Calculated properties

PBEsol run on monoclinic MgLa2Y [C2/m], Sn incorporated on the Mg sublattice, 1 of 8 replaced finished: substitution energy = -1.6 eV
PBEsol run on Mo2RhCo5 [Amm2], Ta substituting for Mo (site 1 of 2), 1 in 8 finished: substitution energy = -0.8 eV
MACE-MPA-0+D3(BJ) (machine-learned potential) run on GaS [R-3m], Ta substituting for Ga, 1 in 14 finished: substitution energy = 1.4 eV
MS-B86bl run on rhombohedral Nb6C3N [R3], Ge incorporated on the C sublattice (site 1 of 3), 1 of 12 replaced (remark: doubtful: it includes the strain energy of another functional's geometry) finished: substitution energy = 3.3 eV
r²SCAN run on monoclinic MgNi2Cu3 [C2/m], Zn incorporated on the Cu sublattice, 1 of 18 replaced (remark: doubtful: it includes the strain energy of another functional's geometry) finished: substitution energy = -0.2 eV
r2SCAN+SOC run on Ta2Nb4CN5 [Pmm2], W substituting for Ta (next to 6 N), 1 in 8 (remark: doubtful: it includes the strain energy of another functional's geometry) finished: substitution energy = 1.5 eV
HSE06 run on B-Ta2O5 [C2/c], In incorporated on the Ta sublattice, 1 of 8 replaced finished: substitution energy = 9.4 eV
PET-OMAD-S (machine-learned potential) run on cubic ScTaRuIr [F-43m], Zr incorporated on the Ta sublattice, 1 of 8 replaced finished: substitution energy = -1.0 eV
LDA run on CaF2-type PtAl2, In incorporated on the Pt sublattice, 1 of 16 replaced (remark: doubtful: it includes the strain energy of another functional's geometry) finished: substitution energy = 2.9 eV
PBEsol run on TiN, Cr incorporated on the Ti sublattice, 1 of 16 replaced finished: substitution energy = 3.0 eV
HSE06 run on monoclinic Ga2AlAsSb2 [Pm], Si incorporated on the Ga sublattice (site 3 of 4), 1 of 8 replaced (remark: doubtful: it includes the strain energy of another functional's geometry) finished: substitution energy = 1.7 eV
PET-OMat-S (machine-learned potential) run on tetragonal TiNb2Ga4 [I4/mmm], Hf incorporated on the Ti sublattice, 1 of 4 replaced finished: substitution energy = -0.5 eV
SevenNet-0 (machine-learned potential) run on hexagonal Au7Al3 [P6_3mc], Hg incorporated on the Al sublattice, 1 of 12 replaced finished: substitution energy = 1.0 eV
r2SCAN+rVV10 run on tetragonal Cu4Zn3 [I4/mmm], Mg incorporated on the Zn sublattice (next to 6 Cu and 8 Zn), 1 of 15 replaced finished: substitution energy = 0.1 eV
WC run on tetragonal ScNi2Cu4 [I4/mmm], Ta incorporated on the Sc sublattice, 1 of 4 replaced (remark: doubtful: it includes the strain energy of another functional's geometry) finished: substitution energy = 1.8 eV
BEEF-vdW run on monoclinic BiIn3Se6 [P2_1/m], Sn incorporated on the In sublattice (site 2 of 3), 1 of 12 replaced (remark: doubtful: it includes the strain energy of another functional's geometry) finished: substitution energy = 0.6 eV